Calculated properties

compound & symmetry & system & functional & remark & electron affinity [eV] & experimental value \\
\hline
ZrO2 (zirconium oxide) & - & (100) slab, around 10 angstroms thick, outermost oxygen swapped out for sulfur & DFT-PBEsol & - & 5.3 & - \\
Pb4SSeTe2 & C2/m & (010) surface plane, 4.4 Å thin film & DFT-PBEsol & - & 3.4 & - \\
Mg2PBr & R3m & (11-20) surface plane, 16.9 Å thin film & DFT-PBE & - & 4.2 & - \\
MgZn3O4 & Cm & (010) surface, 8.1 Å film & vdW-DF-cx & - & 4.0 & - \\
rubidium indium sulfide RbInS2 & I-42d & (110) surface plane, 7.8 Å thin film & DFT-PBEsol & - & 2.8 & - \\
Sc3In2GaN6 & C2/m & (100) surface, 14.5 Å film & DFT-r2SCAN & - & 4.1 & - \\
GeSi2C2Sn & P3m1 & (11-20) surface plane, 6.9 Å thin film & DFT (LDA) & - & 4.5 & - \\
H2MnO2 & - & Va_Mn^0 in a sheet, supercell of 35 atoms & RPBE & not the ground state & 2.6 & - \\
PbGeSSe & Pmn21 & (100) surface plane, 8.0 Å thin film & DFT (LDA) & - & 4.0 & - \\
AlPO4 (aluminum orthophosphate) & P21 & (001) surface plane, 9.0 Å thin film & DFT-PBE & - & 4.1 & - \\
cuprite (dicopper oxide) & - & (111) surface plane, 5.0 Å thin film & DFT-HSE06 & - & 4.1 & Cu2O (Pn-3m): electron affinity 3.1 eV (approximate value) \\
Hf2N2ClBr & R3m & two-dimensional crystal, 2-layer stack & PBE+D3(BJ) & doubtful & 4.1 & - \\
BiSbSeTe2 & P2/m & two-dimensional crystal, 1-layer & PBE+D3(BJ) & - & 4.3 & - \\
Sc2Ge2S5 & - & sheet & LAK & - & 4.8 & - \\
MgTiO3 & - & (0001) film, about 9 Å thick & DFT-PBEsol & - & 2.4 & - \\
In2SeS & Pm & two-dimensional crystal, 1-layer & SCAN & - & 4.3 & - \\
Al2SbAs & P4mm & sheet, 1 layer & PBE+D3(BJ) & doubtful & 4.4 & - \\
Ga2O3 & - & (100) film, about 12 Å thick, with In for the outermost Ga & DFT-PBEsol & - & 4.6 & - \\
TlCl (thallous chloride) & Fm-3m & (001) surface plane, 13.1 Å thin film & DFT-PBEsol & - & 2.7 & - \\
beta-Ge3N4 & P63/m & (0001) surface, 4.7 Å film & HSE06+D3(BJ) & - & 5.5 & - \\
alpha-quartz SiO2 & P3121 & (0001) surface, 5.5 Å film & HSE06+D3(BJ) & - & 4.3 & SiO2 (amorphous): electron affinity 0.9 eV (298 K) \\
LaBiOSe2 & P4/nmm & (100) surface plane, 8.2 Å thin film & PBE+D3(BJ) & - & 4.2 & - \\
tungsten ruthenium oxide WRuO4 & P-421m & (001) surface plane, 11.3 Å thin film & DFT-PBE & - & 5.0 & - \\
Pb3STe2 & P-3m1 & (10-10) surface, 11.7 Å film & DFT-PBE & - & 4.1 & - \\
TiGe2O6 & C2/c & (001) surface plane, 5.2 Å thin film & DFT-HSE06 & - & 4.2 & - \\
Bi2Te2Se & R-3m & two-dimensional crystal, 2-layer stack & HSE06@PBE & - & 4.4 & - \\
RbAsF6 (rubidium hexafluoroarsenate(V)) & R-3 & (11-20) surface plane, 11.4 Å thin film & DFT-r2SCAN & - & 3.5 & - \\
SnGe4 & C2/m & (100) surface, 6.1 Å film, hydrogen-capped & DFT-PBE & - & 3.7 & - \\
BaCl2 (barium dichloride) & P-62m & (10-10) surface plane, 20.7 Å thin film & DFT-PBEsol & - & 2.3 & - \\
Li3AlGa2S6 & C2 & sheet, 3 layers & PBE+D3(BJ) & - & 4.6 & - \\
zinc-blende MgSe & F-43m & (110) surface, 12.6 Å film & PBEsol+D3 & - & 3.7 & - \\
Al4PAs2Sb & Cm & (010) surface, 8.1 Å film & optB88-vdW & - & 4.1 & - \\